(10-11)-oriented hexagonal Ag2Ti surface [No. 191], thickness t = 6.7 Å / rev-vdW-DF2 (remark: doubtful: it includes the strain energy of another functional's geometry) / surface energy 1.36 J/m2
trigonal ordered In0.5Ga0.5S0.25Se0.75 [No. 156], S_{i}^{0} defect, 48-atom supercell, elemental reference states / HSE06+D3(BJ) (remark: doubtful: it includes the strain energy of another functional's geometry) / formation energy 1.05 eV
Pd4Au7 [P-1], (100) surface, 9.6 Å film / SevenNet-l3i5 (machine-learned potential) / surface energy 1.24 J/m2
trigonal F6HgKLi [No. 149], K_{i}^{0} defect, supercell of 27 atoms / r2SCAN meta-GGA / largest shift of a host atom 0.367 Å
tetragonal PdPt3Si4Sr2 [No. 115], Sr_{Pt}^{0} defect (4-fold site), 30-atom supercell, elemental reference states / HSE06 hybrid DFT (remark: doubtful: it includes the strain energy of another functional's geometry) / formation energy 3.45 eV
orthorhombic ClSSc [No. 59], two-dimensional (2D) nanosheet, 2 layers thick / GW (G0W0 from r2SCAN) / calculated smallest direct gap 4.208 eV
cubic CIn2OY6 [No. 225], In_{i}^{0} defect, 30-atom supercell, elemental reference states / DFT-LDA (remark: doubtful: it includes the strain energy of another functional's geometry) / formation energy 2.43 eV
SrHf3As4 [P63/mmc], neutral As vacancy (next to 6 Hf), 48-atom cell / BEEF-vdW / density of states within about 0.4 eV of the Fermi level 0.343 states/eV per atom
cubic IrMgRuSn [No. 216], Ru_{Mg}^{0} defect, supercell of 32 atoms / DFT (PBEsol) (remark: doubtful: the average over energy may be far from the value at the Fermi level itself, and can even change the other way) / density of states within about 0.4 eV of the Fermi level 0.506 states/eV per atom
(101)-oriented tetragonal Al5Co4Pd surface [No. 123], thickness t = 8.3 Å / DFT (PBEsol) (remark: doubtful: the differences between the cells may be largely numerical noise or rounding) / work function 4.16 eV
monoclinic Hf2S4Se2Ta [No. 12], two-dimensional (2D) nanosheet, 2 layers thick / r2SCAN+D3(BJ) / density of states within about 0.2 eV of the Fermi level 0.332 states/eV per atom
SrCuO2 [Cmcm], Rb substituting for Sr, 12.5% Rb / DFT (PBEsol) / density of states within about 0.4 eV of the Fermi level 0.168 states/eV per atom
V8Zn [I4/mmm], neutral V vacancy (next to 13 V and 1 Zn), 27-atom cell / DFT (PBEsol) / density of states within about 0.4 eV of the Fermi level 1.255 states/eV per atom
orthorhombic ordered Mo0.5W0.5GeSi [No. 38] / N12 (remark: doubtful: it includes the strain energy of another functional's geometry) / formation energy -0.46 eV/atom
tetragonal Ga4Ir3Pt [No. 123], Zn_{Ga} defect (14-fold site), site fraction 1/16 / N12 (remark: doubtful: it includes the strain energy of another functional's geometry) / substitution energy 0.37 eV
24R-silicon carbide, Be_{Si} defect (site 4 of 8), 3.12% Be substitution / TASK (remark: doubtful) / calculated widest gap near the Fermi level 1.714 eV; vs lab value: undoped SiC (24R, R3m): band gap 2.73 eV
(100)-oriented tetragonal ordered In0.5Al0.5S surface [No. 140], thickness t = 7.8 Å / r2SCAN meta-GGA / mean distance to the nearest neighbour 2.368 Å / distance between the film's outermost nuclei 6.103 Å / shortest distance between two atoms 2.250 Å
tetragonal Mg5O6Zn [No. 123], Zn_{Mg}^{0} defect (site 3 of 3), supercell of 48 atoms / HSE06 hybrid DFT / mean outward shift of the defect site's first shell of neighbours 0.023 Å / largest shift of a host atom 0.029 Å
LiInSi2O6 [C2/c], (001) surface, 7.6 Å film / SevenNet-0 (machine-learned potential) (remark: doubtful: the cell's symmetry or starting geometry may have kept it from a lower structure) / surface energy 1.27 J/m2
(010)-oriented monoclinic Mg5O6V surface [No. 12], thickness t = 4.5 Å / r2SCAN meta-GGA / surface energy 2.31 J/m2
orthorhombic HgP2Sr2 [No. 36] / r2SCAN meta-GGA / formation energy -1.01 eV/atom
D022 VAl3 [I4/mmm], Rh substituting for Al (site 2 of 2), 1 in 27 / DFT (PBEsol) / substitution energy -0.44 eV
MgTi2Nb [P4/mmm] / r2SCAN meta-GGA / volume 18.6 Å³/atom
monoclinic NiPd3Se8Sr4 [No. 12] / r2SCAN meta-GGA / density 5.465 g/cm³ / mean distance to the nearest neighbour 2.604 Å / lattice constant a 15.31 Å / lattice constant b 7.003 Å / lattice constant c 10.41 Å / β of the conventional cell 132.2 °